Simulation summary

Ni12Pt2Si7 (space group P-6), neutral Si monovacancy (V(Si)) (site 1 of 3), 42-atom supercell, referenced to the pure elements by DFT-HSE06 (remark: doubtful: it includes the strain energy of another functional's geometry) → formation energy E_f 3.30 eV
Ba2IrLuO6 (space group Fm-3m), neutral O monovacancy (V(O)), 30-atom supercell, referenced to the pure elements by r2SCAN+rVV10 (remark: doubtful: it includes the strain energy of another functional's geometry) → formation energy E_f 4.23 eV
AgNi8Y3 (space group Cm), neutral Y monovacancy (V(Y)) (next to 1 Ag, 12 Ni and 3 Y), 36-atom supercell, referenced to the pure elements by DFT-HSE06 (remark: doubtful: it includes the strain energy of another functional's geometry) → formation energy E_f 2.20 eV
SrAl12 (space group I4/mmm), neutral Al vacancy (site 3 of 3), 52-atom cell, Al-rich by DFT-HSE06 (remark: doubtful: it includes the strain energy of another functional's geometry) → formation energy E_f 0.45 eV
ordered Ag3In0.5Al0.5 (space group R-3), neutral In self-interstitial (In(i)), 32-atom supercell, referenced to the pure elements by DFT-PBEsol → formation energy E_f 0.18 eV
S2SeTe2Zn5 (space group R3m), neutral Te monovacancy (V(Te)) (site 2 of 2), 40-atom supercell, referenced to the pure elements by DFT (LDA) → formation energy E_f 2.87 eV
Ca2Pt3NiSi4 (space group P-4m2), neutral Si interstitial, 30-atom cell, from the pure elements by DFT-r2SCAN → formation energy E_f 1.55 eV
Hf2O8TiZr (space group P-42m), neutral O monovacancy (V(O)) (3-fold site), 24-atom supercell, referenced to the pure elements by DFT-r2SCAN (remark: doubtful) → formation energy E_f 6.44 eV
Cl6Fr2InSc (space group Fm-3m), neutral Cl monovacancy (V(Cl)), 30-atom supercell, referenced to the pure elements by DFT-PBEsol → formation energy E_f 3.67 eV
Bi2CaS4, neutral Bi monovacancy (V(Bi)) in a sheet, 28-atom supercell, referenced to the pure elements by DFT-HSE06 (remark: doubtful: a reported test of magnetic order or of stability may not show what is said of it) → formation energy E_f 2.63 eV
Cu3O4Sr (space group Cmmm), neutral Cu self-interstitial (Cu(i)), 32-atom supercell, referenced to the pure elements by DFT-r2SCAN → formation energy E_f 1.45 eV
FeIn3Pt12 (space group P4/mmm), neutral Pt monovacancy (V(Pt)) (site 3 of 5), 32-atom supercell, referenced to the pure elements by DFT-PBEsol → formation energy E_f 1.34 eV
CuSiY (space group P63/mmc), neutral Y self-interstitial (Y(i)), 24-atom supercell, referenced to the pure elements by DFT-PBEsol → formation energy E_f 3.12 eV
Au5AgSb (space group P4/mmm), neutral Sb vacancy, 28-atom cell, from the pure elements by TM (remark: doubtful: it includes the strain energy of another functional's geometry) → formation energy E_f 1.63 eV
Ba2CuGe4Pt3 (space group P-4m2), neutral Cu-on-Pt antisite defect (Cu(Pt)) (4-fold site), 30-atom supercell, referenced to the pure elements by DFT-r2SCAN → formation energy E_f 1.12 eV
Cu10InLa (space group Pmmm), neutral Cu monovacancy (V(Cu)) (site 2 of 5), 24-atom supercell, referenced to the pure elements by r2SCAN+SOC → formation energy E_f 1.30 eV
BiIn2SbTe4 (space group P2/m), neutral In monovacancy (V(In)) (site 2 of 2), 32-atom supercell, referenced to the pure elements by DFT (LDA) (remark: doubtful) → formation energy E_f 0.34 eV
ordered In0.2Al0.8Sb (space group I-4m2), neutral Sb monovacancy (V(Sb)) (site 3 of 3), 30-atom supercell, referenced to the pure elements by SOGGA (remark: doubtful: it includes the strain energy of another functional's geometry) → formation energy E_f 3.40 eV
BiRhS2 (space group R-3m), neutral Bi-on-S antisite defect (Bi(S)), 28-atom supercell, referenced to the pure elements by DFT-PBEsol (remark: doubtful) → formation energy E_f 2.06 eV
BaClNSr (space group R3m), neutral Sr monovacancy (V(Sr)), 28-atom supercell, referenced to the pure elements by DFT-HSE06 → formation energy E_f 4.04 eV
BaGeAs2O8 (space group C2/m), neutral As vacancy, 36-atom cell, from the pure elements by DFT-r2SCAN (remark: doubtful: two programs disagree under PBEsol) → formation energy E_f 9.40 eV
ordered Sr0.5Ca0.5Ag (space group Pmma), neutral Ca monovacancy (V(Ca)), 32-atom supercell, referenced to the pure elements by DFT-HSE06 (remark: doubtful: it includes the strain energy of another functional's geometry) → formation energy E_f 1.74 eV
AlClS (space group P21/m), neutral Cl self-interstitial (Cl(i)), 48-atom supercell, referenced to the pure elements by optB86b-vdW (remark: doubtful: it includes the strain energy of another functional's geometry) → formation energy E_f 1.14 eV
CNNbTa (space group P3m1), neutral Nb monovacancy (V(Nb)) (site 3 of 3), 48-atom supercell, referenced to the pure elements by DFT-HSE06 (remark: doubtful: it includes the strain energy of another functional's geometry) → formation energy E_f 4.25 eV